We ran DFT-HSE06 on KTl2VO4 (Pmn21) and found that its computed band-gap energy is 2.7 eV.